{"compound": "zinc arsenide (Zn3As2)", "space_group": "Ia-3", "system": "+2% biaxial strain in (001), no Poisson relaxation", "method": "PET-OMat-S (machine-learned potential)", "elastic strain energy [meV atom⁻¹]": 6.370, "average of the two in-plane principal stresses (tension taken as positive) [GPa]": 2.254}
{"compound": "glaserite-type K1.5Na0.5SeO4", "space_group": "P-3m1", "system": "uniaxial [1-100] strain of +1.5%", "method": "MACE-MPA-0 (machine-learned potential)", "elastic strain energy [meV atom⁻¹]": 0.484, "axial stress under uniaxial loading (tensile positive) [GPa]": 0.603}
{"compound": "ordered NbAs0.25P0.75", "space_group": "C2", "system": "+2% biaxial strain in (010), no Poisson relaxation", "method": "DFT (PBEsol)", "elastic strain energy [meV atom⁻¹]": 18.20, "average of the two in-plane principal stresses (tension taken as positive) [GPa]": 9.074}
{"compound": "ordered Ba0.5Sr0.5ZrO3", "space_group": "Imm2", "system": "biaxial ε_∥ = -2%, (010) plane", "method": "rigid-ion Morse (force field)", "elastic strain energy [meV atom⁻¹]": 16.43, "average of the two in-plane principal stresses (tension taken as positive) [GPa]": -9.507}
{"compound": "OsCoSb4", "space_group": "P2/m", "system": "biaxial ε_∥ = +2%, (001) plane", "method": "SevenNet-l3i5 (machine-learned potential)", "elastic strain energy [meV atom⁻¹]": 6.409, "average of the two in-plane principal stresses (tension taken as positive) [GPa]": 2.326}
{"compound": "ordered Ge0.5Si0.5O2", "space_group": "I-4", "system": "+2.4% biaxial strain in (110), no Poisson relaxation", "method": "PET-OMat-S (machine-learned potential)", "elastic strain energy [meV atom⁻¹]": 4.698, "average of the two in-plane principal stresses (tension taken as positive) [GPa]": 1.879}
{"compound": "Cu2CdSnO4", "space_group": "P-3m1", "system": "+1.2% shear, axes [1-100] and [11-20]", "method": "MACE-MPA-0 (machine-learned potential)", "elastic strain energy [meV atom⁻¹]": 0.241, "shear stress τ [GPa]": 0.428}
{"compound": "LuNbS6", "system": "sheet, -1.5% uniaxial strain in its plane, at right angles to a shortest lattice vector", "method": "PET-MAD-S 1.6 (machine-learned potential)", "elastic strain energy [meV atom⁻¹]": 1.810, "uniaxial stress as force per unit width (positive for tension) [N/m]": -1.694}
{"compound": "Ba3SnTi2O9", "space_group": "P4/mmm", "system": "biaxial ε_∥ = +1%, (100) plane", "method": "DFT (PBE)", "elastic strain energy [meV atom⁻¹]": 2.467, "average of the two in-plane principal stresses (tension taken as positive) [GPa]": 2.832}
{"compound": "antimony selenoiodide (SbSeI)", "space_group": "Pnma", "system": "uniaxial [100] strain of +0.5%", "method": "PET-OMAD-S+D3(BJ) (machine-learned potential)", "elastic strain energy [meV atom⁻¹]": 0.080, "axial stress under uniaxial loading (tensile positive) [GPa]": 0.180}
{"compound": "MgZn2O3", "space_group": "Imm2", "system": "+1.6% biaxial strain in (001), no Poisson relaxation", "method": "DFT (LDA)", "elastic strain energy [meV atom⁻¹]": 5.574, "average of the two in-plane principal stresses (tension taken as positive) [GPa]": 4.699}
{"compound": "Ni2Cu3", "space_group": "R-3m", "system": "uniaxial [0001] strain of +2%", "method": "MACE-MPA-0 (machine-learned potential)", "elastic strain energy [meV atom⁻¹]": 3.511, "axial stress under uniaxial loading (tensile positive) [GPa]": 4.872}